Calculations on the (111) surface of diamond-cubic Ge (space group Fd-3m) (13.3 Å film, hydrogen-capped) with PBE yield a film thickness t between the outermost non-hydrogen atom centers of 10.69 Å and a d_min (non-H atoms only) of 2.482 Å.